We ran r2SCAN meta-GGA on Sr2RhO4 [I4/mmm] (remark: the magnetic order is undecided) and found that its maximum local moment m_max is 0.60 μ_B, its magnetization is 0.14 T, its abs((N_↑ − N_↓)/(N_↑ + N_↓)) at E_F is 91 % and its energetic preference for ferromagnetism over the lowest-lying alternative ordering is 0.0 meV per magnetic atom.

When Fe6Ga2B [Fm-3m] is calculated with r2SCAN meta-GGA, the maximum local moment m_max is 2.46 μ_B, the magnetization is 1.61 T, the abs((N_↑ − N_↓)/(N_↑ + N_↓)) at E_F is 60 % and the energetic preference for ferromagnetism over the lowest-lying alternative ordering is 126 meV per magnetic atom.

We ran r2SCAN meta-GGA on Ba(O2)2 [C2/c] (remark: the magnetic order is undecided) and found that its maximum local moment m_max is 0.42 μ_B, its magnetization is 0.32 T, its abs((N_↑ − N_↓)/(N_↑ + N_↓)) at E_F is 100 % and its energetic preference for ferromagnetism over the lowest-lying alternative ordering is 3 meV per magnetic atom.

We ran r2SCAN+rVV10 on the barium iridium nitride Ba3IrN3 [P63/m] and found that its maximum local moment m_max is 0.17 μ_B, its magnetization is 0.00 T, its abs((N_↑ − N_↓)/(N_↑ + N_↓)) at E_F is 0.00 % and its energetic preference for ferromagnetism over the lowest-lying alternative ordering is -22 meV per magnetic atom.

When the iron gallium germanide Fe5Ga3Ge2 [C2/m] is calculated with r2SCAN meta-GGA, the maximum local moment m_max is 2.51 μ_B, the magnetization is 0.00 T, the abs((N_↑ − N_↓)/(N_↑ + N_↓)) at E_F is 0.00 % and the energetic preference for ferromagnetism over the lowest-lying alternative ordering is -152 meV per magnetic atom.

We ran r2SCAN meta-GGA on olivine-type Mn2SiS4 [Pnma] and found that its maximum local moment m_max is 4.34 μ_B, its magnetization is 0.00 T and its energetic preference for ferromagnetism over the lowest-lying alternative ordering is -64 meV per magnetic atom.

We ran r2SCAN meta-GGA on trirutile-type MoLi2F6 (remark: the magnetic order is undecided) and found that its maximum local moment m_max is 1.08 μ_B, its magnetization is 0.23 T and its energetic preference for ferromagnetism over the lowest-lying alternative ordering is 0.0 meV per magnetic atom.

When the scandium osmium germanide Sc4Os7Ge6 [Im-3m] is calculated with r2SCAN meta-GGA, the maximum local moment m_max is 0.17 μ_B, the magnetization is 0.05 T and the abs((N_↑ − N_↓)/(N_↑ + N_↓)) at E_F is 12 %.